Dy6Mn23 (#225) was studied in r2SCAN meta-GGA, where its number of electrons outside the atoms per formula unit equals 0.17.